First-principles data

In-Ga-Zn oxide (amorphous, 1:1:4 metal atomic ratio), Zn atom (bonded to 4 O; 3.36 Å from the defect) at an O vacancy (charge 0; the missing O was bonded to 1 Ga and 3 Zn; nearest metals Zn at 1.5 Å, Ga at 1.6 Å, Zn at 2.2 Å, Zn at 2.6 Å and Zn at 2.8 Å); r2SCAN meta-GGA (remark: not checked against measurements; a learned potential made the glass; includes a lasting rearrangement of the glass; with the core hole its sign may differ); initial-state Zn 1s core-level binding energy shift relative to the Zn average in the defect-free film: -0.20 eV; Zn 1s binding energy shift without final-state effects, relative to the same atom in the absence of the defect: -0.07 eV
reaction AlH3(N(CH3)3)* → AlH3* + N(CH3)3* on Al-terminated RuAl(100) precovered with 14.9 Al per nm², 1.07 nm² surface supercell; harmonic transition-state theory on optB88-vdW//rev-vdW-DF2 (remark: the same calculation in rev-vdW-DF2 missed its lab check on clean surfaces' barriers; a bond is so stretched that an adsorbate may be little more than its pieces; an adsorbed state may be short-lived; the barrier may be far too high, as the path may not begin at the reactant's lowest pose; the layer is metastable; only an estimate, as no saddle converged; may be too fast, as any rise to the separated fragments isn't counted); log10 k_fwd (s⁻¹) at 200 °C: 7.7; log10 k_fwd (s⁻¹) at 300 °C: 8.8; log10 k_fwd (s⁻¹) at 400 °C: 9.5
amorphous SiO2 with 4.1 OH/nm², reaction O-H* + Mo(NtBu)2(NMe2)2 → O-Mo(NtBu)2(NMe2)* + HNMe2 (Mo(NtBu)2(NMe2)2 = bis(tert-butylimido)bis(dimethylamido)molybdenum), 1.45 nm² slab cell, gas phase at 10 Pa; transition-state theory on HSE06-D3(BJ)//r2SCAN+rVV10 (remark: r2SCAN+rVV10 missed its lab check on sticking probabilities; an upper limit; no saddle was found; one patch of a glass that a learned potential made; the slab has a lower form); lg(r_net / s⁻¹) per site, competing pathways excluded, T = 150 °C: 4.2; lg(r_net / s⁻¹) per site, competing pathways excluded, T = 250 °C: 4.1; lg(r_net / s⁻¹) per site, competing pathways excluded, T = 350 °C: 4.1; lg(r_net / s⁻¹) per site, competing pathways excluded, T = 450 °C: 4.0
ZrO2 (polar orthorhombic, No. 29) doped with La and Nb on 3.12% and 3.12% of the cation sites respectively, σ = 0, Zr30LaNbO64 SQS (one configuration), homogeneous P reversal through Pbcm, O anions traversing the metal planes; r2SCAN+rVV10; transition-state cell volume normalized per cation site: 33.38 Å^3; calculated VBM–CBM gap (at the transition state): 3.69 eV
non-crystalline La2O3 layer over a non-crystalline SiO2 underlayer, Si atom (bonded to 4 O at 1.61 to 1.66 Å; 0.5 Å into the amorphous La2O3 from the interface) in a stack; PBEsol ΔSCF on HSE06 geometries (remark: atoms' shifts narrowly missed their lab check; one small model of the interface; the frozen core made Si's shifts 12% too large in test molecules; includes this model's interface dipole); Si 2p core-electron binding energy shift (ΔCEBE), with the a-SiO2 interior average set to zero: -1.63 eV; initial-state contribution to the Si 2p core-level shift relative to the mean line inside the amorphous SiO2: -1.12 eV; final-state screening component of the Si 2p XPS shift from the mean line in the bulk-like region of the amorphous SiO2: -0.51 eV
hexagonal vanadium mononitride (P-6m2), tungsten interstitial defect; optB86b-vdW on r2SCAN geometries (remark: not checked against measurements; it pushes an atom of V off its site); impurity formation energy of W with μ_W = E_bulk(W): 10.41 eV
TiI4 on Al-terminated γ-TiAl(110); rev-vdW-DF2 (remark: an adsorbed state has a lower form, perhaps behind a barrier); d_min(I–Al), adsorbate I to surface Al: 2.99 angstrom; longest Ti-I bond length in the adsorbate: 2.65 angstrom
N at the bcc Mo Σ3(110) twist grain boundary, A = 0.84 nm² per solute; r2SCAN meta-GGA (remark: this method missed its lab check); segregation energy from interstitial solution in bulk molybdenum to the energetically most favourable site (negative if bound): -1.38 eV
tetragonal (P42/nmc) Hf0.25Zr0.75O2 with uncompensated vacancies on 3.12% of the O sites, stress-free, one quasi-random Zr24Hf8O62 cell; HSE06 hybrid DFT (remark: not checked against measurements); smallest pseudocubic lattice constant: 5.065 angstrom; intermediate pseudocubic lattice parameter: 5.065 angstrom; largest pseudocubic lattice parameter: 5.187 angstrom
InH2(AsH3)⁺ formation from gas-phase InH3(AsH3) (e⁻ + InH3(AsH3) → InH2(AsH3)⁺ + H + 2e⁻); ωB97M-V//ωB97X-D3(BJ) (remark: not checked against measurements); 0 K thermochemical threshold energy: 8.98 eV
O-precovered W(110) (θ = 0.5 ML, threefold hollows, 2×1 structure), reaction H2 → H* + H* (on the surface's metal atoms), 1.13 nm² surface unit cell; RPBE//r2SCAN+rVV10 (remark: not checked against measurements); energy of the adsorbed products relative to the separated reactants: -0.63 eV
InGaZnO4 (amorphous), O atom (bonded to 3 In and 1 Ga; 3.24 Å from the defect) at an O vacancy (charge 0; the missing O was bonded to 3 In and 1 Zn; nearest metals Zn at 1.6 Å, In at 1.6 Å, In at 2.3 Å, In at 2.5 Å and Ga at 3.6 Å); r2SCAN meta-GGA (remark: not checked against measurements; a learned potential made the glass; with the core hole its sign may differ); initial-state O 1s core-level binding energy shift relative to the O average in the defect-free film: 0.16 eV; O 1s binding energy shift without final-state effects, relative to the same atom in the absence of the defect: -0.09 eV
antipolar Pbca phase of Hf0.5Zr0.5O2 with Sb substituted on 12.5% of the cation sites and 3.12% of the O sites vacant for charge compensation, stress-free, Hf14Zr14Sb4O62 SQS supercell, one configuration; r2SCAN+rVV10; effective coordination of O atoms: 3.3; mean interatomic distance from O to its bonded neighbors: 2.138 angstrom
the reaction CoCp2(g) + AlH(CH3)2(g) → CoAl(s) + 4 CH3CCH(g) + 1/2 H2(g); rev-vdW-DF2 (remark: this method missed its lab check, putting depositions too far uphill); ΔE_elec of reaction: 3.94 eV; reaction free energy ΔG(T = 200 °C, p_i = 1 bar for each gas): 1.94 eV; reaction free energy ΔG(T = 300 °C, p_i = 1 bar for each gas): 1.54 eV; reaction free energy ΔG(T = 400 °C, p_i = 1 bar for each gas): 1.16 eV
InHI⁻ + I dissociation channel of electron attachment to an isolated InHI2 molecule; r2SCAN-D4//ωB97X-D3(BJ) (remark: not checked against measurements); 0 K thermochemical threshold energy: 0.53 eV
orthorhombic Al2Ti (Cmmm), with lattice parameters ordered a < b; RPBE (remark: not checked against measurements); areal ballistic conductance for transport normal to the (111) plane: 0.409 ×10¹⁵ S/m²; ⟨G/A⟩ in the ballistic limit, averaged over all plane normals: 0.389 ×10¹⁵ S/m²
zinc-blende indium(III) phosphide (F-43m), tantalum at the indium position, q = +2, n_def = 1 × 10²⁰ cm⁻³, no scattering by free carriers; HSE06 (partly with r2SCAN force constants) + T-matrix and Boltzmann transport (remark: the same calculation in r2SCAN missed its lab check on dopants that give free carriers; the defect's scattering is probably a little low; from a small supercell, whose images affect the defect strongly); ⟨τ_ph-def⁻¹⟩ at 0.5 THz (IFC perturbation only): 0.049 ns⁻¹; ⟨τ_ph-def⁻¹⟩ at 1 THz (IFC perturbation only): 1.4 ns⁻¹; ⟨τ_ph-def⁻¹⟩ at 1.5 THz (IFC perturbation only): 17 ns⁻¹; ⟨τ_ph-def⁻¹⟩ at 2 THz (IFC perturbation only): 52 ns⁻¹; ⟨τ_ph-def⁻¹⟩ at 3 THz (IFC perturbation only): 72 ns⁻¹
N substituting for one Si atom at a depth of 4.6 Å in Si-terminated NiSi2(111), nitrogen relaxes away from the ideal site; rev-vdW-DF2; N height above the topmost atoms of the clean surface: -3.57 angstrom; off-center displacement of N: 1.22 angstrom; shortest N–Si distance: 1.72 angstrom; shortest N–Ni distance: 2.04 angstrom; QTAIM charge of N: -1.84 e; max. host atom displacement: 0.88 angstrom
gas-phase reaction Cu(nacnac)(PH3) → Cu(nacnac) + PH3, nacnac: N,N'-dimethyl-2,4-pentanediiminato; PBE0-D3(BJ); reactant Cu-P distance to the leaving group: 2.121 angstrom; Σ(Wiberg-Mayer bond orders) to the leaving ligand: 0.48; relaxed force constant (1/compliance constant) of the scissile bond: 157 N/m; Bader charge of the leaving ligand in the reactant: 0.09 e; unrelaxed electronic dissociation energy: 146 kJ/mol
wurtzite AlN alloyed with Sc at 25% of cation sites, with Sc filling contiguous (0001) planes in turn, Al36Sc12N48 periodic cell, no epitaxial constraint, relaxed lattice; r2SCAN+rVV10 (remark: this method missed its lab check); high-frequency dielectric constant perpendicular to the c axis: 4.92; ε∞ (E ∥ c): 4.88
In-Ga-Zn oxide (amorphous, 5:1:6 metal atomic ratio), O atom (bonded to 2 In and 1 Zn; 3.87 Å from the defect) at an O vacancy holding one H (charge -1; as H on metal; the missing O was bonded to 1 In, 1 Ga and 1 Zn; nearest metals In at 1.7 Å, In at 2.0 Å, In at 2.3 Å, Zn at 2.3 Å and Zn at 3.7 Å); r2SCAN meta-GGA (remark: such values missed their lab check; a learned potential made the glass; the structure isn't a minimum in HSE06; metals trap two of the electrons, and in HSE06 such forms are almost never as stable as charge +1); oxygen-17 quadrupolar coupling C_Q: 5.34 MHz; EFG asymmetry parameter η: 0.19
the reaction AlFI2* → AlFI* + I* on Al/Ni-terminated NiAl(110); rev-vdW-DF2 (remark: this method missed its lab check); saddle-point energy with respect to the gaseous reactant: -2.03 eV
β-Si3N4(0001) surface with OH and NH densities of 6.0 and 6.0 nm⁻², respectively, acetylacetone (enol) adsorbed, 1.50 nm² slab cell, gas phase at 10 Pa; transition-state theory on ωB97M-V//r2SCAN+rVV10 (remark: not checked against measurements; the slab has a lower form); log10 θ_eq of the intact molecule at 250 °C, neglecting reactions: -5.8
In-Ga-Zn oxide (amorphous, 2:1:3 metal atomic ratio), O atom (of a hydroxyl; neighbours Zn at 2.07 Å (which has 5 O), In at 2.23 Å (6 O), In at 2.30 Å (6 O); H at 0.986 Å; 0.99 Å from the defect) at interstitial H (charge +1; as a hydroxyl; nearest metals In at 2.3 Å, Zn at 2.5 Å, In at 2.6 Å, Zn at 3.0 Å and In at 3.1 Å); r2SCAN meta-GGA (remark: not checked against measurements; a learned potential made the glass; without the cell's charged background, about 0.2 eV higher per unit of positive charge; with the core hole its sign may differ); initial-state O 1s core-level binding energy shift relative to the O average in the defect-free film: 0.40 eV; O 1s binding energy shift without final-state effects, relative to the same atom in the absence of the defect: 0.64 eV